Computed values

HSE06 on r2SCAN geometries run on amorphous In-Ga-Zn oxide (In:Ga:Zn = 2:3:1), Ga atom (neighbours O at 1.87, 1.88, 1.96 and 2.12 Å; nearest metal Ga at 2.86 Å; 1.92 Å from the defect) with the most spin in its sphere at an O vacancy (charge +1; the missing O was bonded to 1 In and 2 Ga; nearest metals Ga at 1.9 Å, In at 2.6 Å, Ga at 2.8 Å, In at 3.2 Å and Ga at 3.5 Å) (remark: a learned potential made the glass; it may ionize in a larger cell; this form is never the stable one in HSE06) finished: s-orbital spin population in the atom's PAW sphere = 0.104 electrons, p-electron spin moment of the atom within its PAW sphere = 0.074 electrons, net spin of d character in the atom's projector augmented-wave sphere = 0.005 electrons
DFT-r2SCAN run on amorphous oxide with a metal composition of In:Ga:Zn = 3:1:1, In atom (neighbours O at 2.08, 2.13, 2.14 and 2.15 Å; nearest metal Ga at 3.08 Å; 1.92 Å from the defect) at an O vacancy (charge +1; the missing O was bonded to 4 In; nearest metals In at 1.9 Å, In at 2.1 Å, In at 2.3 Å, In at 2.8 Å and Zn at 3.8 Å) (remark: a learned potential made the glass; the structure isn't a minimum in HSE06; this form is never the stable one in HSE06) finished: s-orbital spin population in the atom's PAW sphere = 0.029 electrons, p-electron spin moment of the atom within its PAW sphere = 0.029 electrons, net spin of d character in the atom's projector augmented-wave sphere = 0.012 electrons
HSE06 on r2SCAN geometries run on amorphous gallium-zinc oxide (1:1 Ga:Zn), O atom (neighbours Ga at 1.86 Å (which has 3 O), Ga at 1.88 Å (4 O), Zn at 1.95 Å (4 O); 3.01 Å from the defect) at an O vacancy (charge +1; the missing O was bonded to 1 Ga and 2 Zn; nearest metals Ga at 1.6 Å, Zn at 1.8 Å, Zn at 2.3 Å, Ga at 3.1 Å and Ga at 3.5 Å) (remark: a learned potential made the glass; this form is never the stable one in HSE06) finished: s-orbital spin population in the atom's PAW sphere = 0.005 electrons, p-electron spin moment of the atom within its PAW sphere = 0.087 electrons
DFT-r2SCAN run on Ga2O3 in the amorphous phase, Ga atom (neighbours O at 1.80, 1.82, 1.84 and 1.85 Å; nearest metal Ga at 2.83 Å; 2.65 Å from the defect) at interstitial H (charge 0; as H on metal; nearest metals Ga at 1.8 Å, Ga at 2.2 Å, Ga at 2.6 Å, Ga at 2.8 Å and Ga at 3.4 Å) (remark: a learned potential made the glass; this form is never the stable one in HSE06) finished: s-orbital spin population in the atom's PAW sphere = -0.001 electrons, p-electron spin moment of the atom within its PAW sphere = -0.002 electrons, net spin of d character in the atom's projector augmented-wave sphere = 0.000 electrons